Simulation summary

## SiHN(CH3)2* → N(CH3)2* + SiH* on Si-terminated C54-TiSi2(111)
harmonic transition-state theory on optB88-vdW//rev-vdW-DF2 results
remark: the same calculation in rev-vdW-DF2 missed its lab check on barriers
log10(kf/s⁻¹) at 200 °C: 5.2
log10(kf/s⁻¹) at 300 °C: 6.3
log10(kf/s⁻¹) at 400 °C: 7.2
log10 of the backward rate constant in site⁻¹ s⁻¹ at 300 °C and unit coverages: 8.4

## W(OH)Cl4* + H* → WCl4* + H2O* step on the (110) surface of W
harmonic transition-state theory on rev-vdW-DF2 results
remark: this method missed its lab check on barriers; only an estimate, as no saddle converged
log10(kf/s⁻¹) at 200 °C, per site at unit coverages: 0.0
log10(kf/s⁻¹) at 300 °C, per site at unit coverages: 2.6
log10(kf/s⁻¹) at 400 °C, per site at unit coverages: 4.4
log10 of the backward rate constant in site⁻¹ s⁻¹ at 300 °C and unit coverages: 8.8

## decomposition of adsorbed Mo(N(CH3)2)2 to adsorbed Mo(N(CH3)2) and adsorbed N(CH3)2 on the (110) surface of molybdenum
harmonic transition-state theory on optB88-vdW//rev-vdW-DF2 results
remark: the same calculation in rev-vdW-DF2 missed its lab check on barriers
log10(kf/s⁻¹) at 200 °C: 2.9
log10(kf/s⁻¹) at 300 °C: 4.7
log10(kf/s⁻¹) at 400 °C: 6.0
log10 of the backward rate constant in site⁻¹ s⁻¹ at 300 °C and unit coverages: 9.3

## the reaction CH3CH(CH3)NC(CH3)N* → CH3C(CH3)NC(CH3)N* + H* on Cu(111)
harmonic transition-state theory on r2SCAN+rVV10//rev-vdW-DF2 results
remark: the same calculation in rev-vdW-DF2 missed its lab check on barriers
log10(kf/s⁻¹) at 200 °C: 4.3
log10(kf/s⁻¹) at 300 °C: 5.9
log10(kf/s⁻¹) at 400 °C: 7.1
log10 of the backward rate constant in site⁻¹ s⁻¹ at 300 °C and unit coverages: 7.3

## Al(C2H5)F2(a) → Al(C2H5)F(a) + F(a) on the Al-terminated (110) face of Al3Ta
harmonic transition-state theory on RPBE//rev-vdW-DF2 results
log10(kf/s⁻¹) at 200 °C: 6.7
log10(kf/s⁻¹) at 300 °C: 7.9
log10(kf/s⁻¹) at 400 °C: 8.9
log10 of the reactive sticking coefficient at 300 °C: 0.0

## breakdown of CH3N(C)CH already adsorbed on rhodium (111) into CH3NC* and CH*
harmonic transition-state theory on r2SCAN+rVV10//rev-vdW-DF2 results
remark: the same calculation in rev-vdW-DF2 missed its lab check on barriers; the slab's lower magnetic state isn't used
log10(kf/s⁻¹) at 200 °C: 8.3
log10(kf/s⁻¹) at 300 °C: 9.2
log10(kf/s⁻¹) at 400 °C: 9.7
log10 of the backward rate constant in site⁻¹ s⁻¹ at 300 °C and unit coverages: -0.5

## *NH3 + *O → *NH2 + *OH on the mixed Co/Si-terminated CoSi2(110) surface
harmonic transition-state theory on optB88-vdW//rev-vdW-DF2 results
remark: the same calculation in rev-vdW-DF2 missed its lab check on barriers; the saddle has no imaginary mode on a rigid slab
log10(kf/s⁻¹) at 200 °C, per site at unit coverages: 3.7
log10(kf/s⁻¹) at 300 °C, per site at unit coverages: 5.2
log10(kf/s⁻¹) at 400 °C, per site at unit coverages: 6.3
log10 of the backward rate constant in site⁻¹ s⁻¹ at 300 °C and unit coverages: 8.6

## reaction Ru(cymene)* + O* → Ru(cyclo[C(C(CH3)2)CHCHC(CH3)CHCH])* + OH* on Ru(0001), cymene: p-cymene
harmonic transition-state theory on RPBE//rev-vdW-DF2 results
remark: the barrier may be too low, as DFT didn't follow the whole path
log10(kf/s⁻¹) at 200 °C, per site at unit coverages: -0.7
log10(kf/s⁻¹) at 300 °C, per site at unit coverages: 1.8
log10(kf/s⁻¹) at 400 °C, per site at unit coverages: 3.5
log10 of the backward rate constant in site⁻¹ s⁻¹ at 300 °C and unit coverages: 12.9

## dissociation step CHC(CH)CH(a) → CHCCH(a) + CH(a) on the Si-terminated (10-11) slab of hexagonal MoSi2
harmonic transition-state theory on optB88-vdW//rev-vdW-DF2 results
remark: the same calculation in rev-vdW-DF2 missed its lab check on barriers; the surface itself rearranges
log10(kf/s⁻¹) at 200 °C: -0.3
log10(kf/s⁻¹) at 300 °C: 2.1
log10(kf/s⁻¹) at 400 °C: 3.9
log10 of the backward rate constant in site⁻¹ s⁻¹ at 300 °C and unit coverages: 2.0

## CH2CHCH* + O* → CHCHCH* + OH* step on the (111) surface of Ni
harmonic transition-state theory on RPBE//rev-vdW-DF2 results
log10(kf/s⁻¹) at 200 °C, per site at unit coverages: 1.2
log10(kf/s⁻¹) at 300 °C, per site at unit coverages: 3.3
log10(kf/s⁻¹) at 400 °C, per site at unit coverages: 4.8
log10 of the backward rate constant in site⁻¹ s⁻¹ at 300 °C and unit coverages: 4.0

## the reaction CH3NCH* → CH2NCH* + H* on Ir(111)
harmonic transition-state theory on optB88-vdW//rev-vdW-DF2 results
remark: the same calculation in rev-vdW-DF2 missed its lab check on barriers
log10(kf/s⁻¹) at 200 °C: 4.1
log10(kf/s⁻¹) at 300 °C: 5.5
log10(kf/s⁻¹) at 400 °C: 6.5
log10 of the backward rate constant in site⁻¹ s⁻¹ at 300 °C and unit coverages: 7.1

## reaction Al(CH3CH(CH2)CH3)2(N(CH3)2)* → Al(CH3CH(CH2)CH3)2* + N(CH3)2* on Al/Sc-terminated Al3Sc(111)
harmonic transition-state theory on r2SCAN+rVV10//rev-vdW-DF2 results
remark: the same calculation in rev-vdW-DF2 missed its lab check on barriers
log10(kf/s⁻¹) at 200 °C: 6.7
log10(kf/s⁻¹) at 300 °C: 7.8
log10(kf/s⁻¹) at 400 °C: 8.6
log10 of the backward rate constant in site⁻¹ s⁻¹ at 300 °C and unit coverages: 7.7
log10 of the reactive sticking coefficient at 300 °C: 0.0

## surface dissociation step CH3NH2* + * → CH3NH* + H* on Al/Co-terminated CoAl(110)
harmonic transition-state theory on optB88-vdW//rev-vdW-DF2 results
remark: the same calculation in rev-vdW-DF2 missed its lab check on barriers
log10(kf/s⁻¹) at 200 °C: 4.6
log10(kf/s⁻¹) at 300 °C: 6.0
log10(kf/s⁻¹) at 400 °C: 7.1
log10 of the backward rate constant in site⁻¹ s⁻¹ at 300 °C and unit coverages: 1.6
log10 of the reactive sticking coefficient at 300 °C: -1.9

## splitting of Co(CO)(NO)* into Co(CO)* + NO* on the mixed cobalt/silicon-terminated CoSi(100) surface
harmonic transition-state theory on r2SCAN+rVV10//rev-vdW-DF2 results
remark: the same calculation in rev-vdW-DF2 missed its lab check on barriers; an earlier saddle may be higher; the slab's lower magnetic state isn't used
log10(kf/s⁻¹) at 200 °C: 4.5
log10(kf/s⁻¹) at 300 °C: 5.9
log10(kf/s⁻¹) at 400 °C: 7.0

## reaction TiHCpCl2* → TiCpCl2* + H* on Al-terminated Al3Ti(110)
harmonic transition-state theory on optB88-vdW//rev-vdW-DF2 results
remark: the same calculation in rev-vdW-DF2 missed its lab check on barriers
log10(kf/s⁻¹) at 200 °C: 7.8
log10(kf/s⁻¹) at 300 °C: 8.8
log10(kf/s⁻¹) at 400 °C: 9.4
log10 of the backward rate constant in site⁻¹ s⁻¹ at 300 °C and unit coverages: 9.8

## surface reaction Mo(NH2)(OH)(ads) → Mo(H2O)(NH)(ads) on Mo/N-terminated β-Mo2N(001)
harmonic transition-state theory on RPBE//rev-vdW-DF2 results
remark: the program warned about an electronic state
log10(kf/s⁻¹) at 200 °C: -4.9
log10(kf/s⁻¹) at 300 °C: -1.7
log10(kf/s⁻¹) at 400 °C: 0.6